Cs3KAu4 [P4/mmm]
functional: r2SCAN+rVV10
shear modulus: 10 GPa
Young's modulus: 25 GPa

Ca2GdO3 [P-3m1]
functional: r2SCAN
shear modulus: 83 GPa
Young's modulus: 205 GPa